NiSi2 (space group Fm-3m)
functional: DFT (r2SCAN)
density of states within about 0.2 eV of the Fermi level: 0.274 states/eV per atom
mean Fermi velocity: 6.757 10⁵ m/s
shear modulus (Hill average): 58.97 GPa
Young's modulus (Hill average): 157.9 GPa
elastic constant C11: 206.1 GPa
elastic constant C12: 141.8 GPa

NbCoNi (space group Cmcm)
functional: SCAN+rVV10
density of states within about 0.2 eV of the Fermi level: 0.726 states/eV per atom

A15 Nb3Pt (space group Pm-3n), -2% biaxial strain in the (110) plane
functional: DFT (PBEsol)
density of states within about 0.2 eV of the Fermi level: 1.200 states/eV per atom
energy relative to the unstrained cell: 14.82 meV/atom
mean in-plane stress, positive in tension: -7.338 GPa

SmAgAuGa2 (space group P4/nmm)
functional: rVV10+U
density of states within about 0.2 eV of the Fermi level: 0.518 states/eV per atom
spin polarisation near the Fermi level: -1.83 %
largest spin moment on one atom: 5.941 μB

Ta5WMo4 (space group P4/mmm)
functional: HISS
density of states within about 0.2 eV of the Fermi level: 0.658 states/eV per atom

CaYCo2Si (space group Imm2), on the lattice of CaYCo2Ga
functional: DFT (r2SCAN)
density of states within about 0.2 eV of the Fermi level: 0.879 states/eV per atom
shear modulus (Hill average): 31.92 GPa
Young's modulus (Hill average): 83.66 GPa
Poisson's ratio (Hill average): 0.311
longitudinal speed of sound in a polycrystal: 4.826 km/s
transverse speed of sound in a polycrystal: 2.530 km/s

RuPd2Au6 (space group Immm)
functional: DFT (PBEsol)
remark: doubtful
density of states within about 0.2 eV of the Fermi level: 0.876 states/eV per atom
largest spin moment on one atom: 1.545 μB

Co2FePtNi2 (space group P4mm)
functional: DFT (PBEsol)
density of states within about 0.2 eV of the Fermi level: 1.236 states/eV per atom
spin polarisation near the Fermi level: -71.82 %
largest spin moment on one atom: 2.668 μB

Cu₅AgW₂Ti₂ (space group P4mm)
functional: DFT (PBEsol)
density of states within about 0.2 eV of the Fermi level: 0.543 states/eV per atom
spin polarisation near the Fermi level: -2.57 %
largest spin moment on one atom: 0.183 μB

ZnAg₂La₄Mg (space group R-3m)
functional: DFT (r2SCAN)
density of states within about 0.2 eV of the Fermi level: 1.050 states/eV per atom
shear modulus (Hill average): 12.44 GPa
Young's modulus (Hill average): 34.26 GPa
elastic constant C11: 68.81 GPa
elastic constant C12: 44.17 GPa
elastic constant C13: 28.95 GPa

AlPd₆Y₂ (space group C2/m)
functional: DFT (r2SCAN)
density of states within about 0.2 eV of the Fermi level: 0.326 states/eV per atom

Al₄Pt₂CoTa (space group P4/mmm), on the lattice of TaCoNi2Al4
functional: MS-PBEl
density of states within about 0.2 eV of the Fermi level: 0.365 states/eV per atom
spin polarisation near the Fermi level: 2.24 %
largest spin moment on one atom: 0.737 μB

Cr3Si-type trimolybdenum silicide
functional: LAK
density of states within about 0.2 eV of the Fermi level: 0.473 states/eV per atom

Ni8N (space group Fm-3m), spins alternating (111) planes
functional: DFT (r2SCAN)
density of states within about 0.2 eV of the Fermi level: 1.227 states/eV per atom
largest spin moment on one atom: 0.777 μB

Ru₂FeCrTa₂ (space group C2/m), +3% uniaxial strain along [100]
functional: DFT (r2SCAN)
remark: doubtful
density of states within about 0.2 eV of the Fermi level: 1.095 states/eV per atom
spin polarisation near the Fermi level: -17.73 %
largest spin moment on one atom: 2.558 μB
energy relative to the unstrained cell: 6.239 meV/atom
uniaxial stress, positive in tension: 4.616 GPa

LaPd4Al3 (space group C2/m), +2% biaxial strain in the (0001) plane, other dimensions held
functional: DFT (r2SCAN)
density of states within about 0.2 eV of the Fermi level: 0.461 states/eV per atom
mean in-plane stress, positive in tension: 5.295 GPa

NiCaO₂ (space group P4/mmm), at 12 GPa
functional: r2SCAN-L
remark: doubtful: the average over energy may be far from the value at the Fermi level itself, and can even change the other way
density of states within about 0.2 eV of the Fermi level: 0.505 states/eV per atom

Pt₂TiLi (space group P4/mmm)
functional: DFT-LDA
density of states within about 0.2 eV of the Fermi level: 0.564 states/eV per atom
mean Fermi velocity: 4.101 10⁵ m/s

Co₄MnTi (space group F-43m)
functional: DFT (PBEsol)
density of states within about 0.2 eV of the Fermi level: 1.129 states/eV per atom
spin polarisation near the Fermi level: -42.58 %
shear modulus (Hill average): 91.52 GPa
Young's modulus (Hill average): 236.3 GPa
elastic constant C11: 287.5 GPa
elastic constant C12: 139.3 GPa

CoW (space group Pmma)
functional: BLYP
density of states within about 0.2 eV of the Fermi level: 0.931 states/eV per atom
mean Fermi velocity: 3.733 10⁵ m/s

Ni₃Pt₃Ti₂ (space group Pmmm), +0.5% uniaxial strain along [010]
functional: DFT (r2SCAN)
remark: doubtful: the average over energy may be far from the value at the Fermi level itself, and can even change the other way
density of states within about 0.2 eV of the Fermi level: 0.296 states/eV per atom

CuPtRh₃ (space group R3m), at 2.5 GPa
functional: DFT (r2SCAN)
density of states within about 0.2 eV of the Fermi level: 1.312 states/eV per atom

HfNi3Si4 (space group Pm)
functional: vdW-DF-cx
density of states within about 0.2 eV of the Fermi level: 0.391 states/eV per atom

Zr₆Si₂BC (space group C2/m)
functional: TM
density of states within about 0.2 eV of the Fermi level: 0.680 states/eV per atom